DFT results

(310) InPr2Ge2 surface in P4/mbm, No. 127; r2SCAN; E_surf: 0.89 J/m²
(0001) Al3Ca2Si surface in P6/mmm, No. 191; r2SCAN; E_surf: 0.97 J/m²
(211) SnRu surface in Pm-3m, No. 221; r2SCAN; E_surf: 1.25 J/m²
(110) ordered Mg0.875Zn0.125SbF5 surface in P1, No. 1; r2SCAN; E_surf: 0.46 J/m²
(20-21) Sn2Rh3 surface in P-3m1, No. 164; r2SCAN; E_surf: 1.22 J/m²
(010) C2N2Se surface in Cmce, No. 64; r2SCAN+rVV10; E_surf: 0.12 J/m²
(01-13) AlSiCN surface in P3m1, No. 156; r2SCAN (remark: may be polar); E_surf: 3.05 J/m²
(001) BeCoTa4 surface in P4/mcc, No. 124, non-spin-polarized; r2SCAN; E_surf: 2.95 J/m²
(310) Mn7NaO12 surface in Im-3, No. 204; r2SCAN; E_surf: 1.21 J/m²
(120) Ga3Ca2 surface in Fdd2, No. 43; r2SCAN; E_surf: 0.86 J/m²
(10-13) SnSiTe3 surface in P-31m, No. 162; r2SCAN+rVV10; E_surf: 0.28 J/m²
(111) In2TeSe2 surface in Cc, No. 9; r2SCAN+rVV10; E_surf: 0.50 J/m²
(40-1) PaBi3Y12O28 surface in C2/m, No. 12; r2SCAN; E_surf: 0.96 J/m²
(100) Sc16NiMg7O32 surface in P-43m, No. 215; r2SCAN; E_surf: 1.33 J/m²
(114) GaMnNi2 surface in I4/mmm, No. 139; r2SCAN; E_surf: 2.00 J/m²
(023) SnAu2SrS4 surface in C2221, No. 20; r2SCAN (remark: perhaps lowered by a distortion); E_surf: 0.31 J/m²
(001) In3LaI6 surface in P21/c, No. 14; r2SCAN+rVV10; E_surf: 0.15 J/m²
(10-1) Ti2HfO6 surface in C2/m, No. 12; r2SCAN+rVV10; E_surf: 1.09 J/m²
SrSe3 in P-421m, (101) surface; r2SCAN; E_surf: 0.34 J/m²
(100) Ga4Ba5Se10 surface in C2, No. 5; r2SCAN; E_surf: 0.42 J/m²
(331) Re2MoTi surface in Fm-3m, No. 225; r2SCAN+rVV10; E_surf: 3.86 J/m²
GdNi2Ge2 in I4/mmm, (103) surface; r2SCAN; E_surf: 1.20 J/m²
Zr3Ge in P42/n, (120) surface; r2SCAN+rVV10; E_surf: 1.99 J/m²
(100) Ga7MnAg8O16 surface in C2/m, No. 12; r2SCAN; E_surf: 0.74 J/m²
HfCuSi2 in P4/nmm, (111) surface, another cut; r2SCAN; E_surf: 1.97 J/m²
(0001) Cu3NaSb2 surface in P-3m1, No. 164; r2SCAN; E_surf: 0.42 J/m²
Y4GaGe3 in Pmm2, (111) surface; r2SCAN; E_surf: 1.08 J/m²
(02-27) CoFe6 surface in R-3m, No. 166; r2SCAN; E_surf: 2.57 J/m²
CaLaFeWO6 in P1, (01-1) surface; r2SCAN+U+rVV10 (remark: may be polar); E_surf: 1.31 J/m²
(310) Ga2MgTb2 surface in P4/mbm, No. 127; r2SCAN; E_surf: 1.27 J/m²
(10-12) Al2GdGe2 surface in P-3m1, No. 164; r2SCAN; E_surf: 0.75 J/m²
(0001) ordered W0.875Mo0.125S2 surface in R3m, No. 160; r2SCAN+rVV10; E_surf: 0.19 J/m²